Computed values

According to DFT (PBEsol), CoInSi (space group No. 11) has a lowest optical-branch frequency at the BZ center (negative for an imaginary mode) of 107.8 1/cm.
At the DFT (PBEsol) level, LaAuOS (space group No. 67) shows a lowest optical-branch frequency at the BZ center (negative for an imaginary mode) of 38.61 1/cm.
At the DFT (PBEsol) level, InHfZn (space group No. 107) shows an in-plane ρ0 × λ (⊥ c) of 9.840 10⁻¹⁶ Ω m² and an out-of-plane (c-axis) ρλ product of 26.38 10⁻¹⁶ Ω m².
According to r2SCAN meta-GGA, Sc₃Y₂N₅ (space group No. 139) has a volume of 13 Å³ per atom.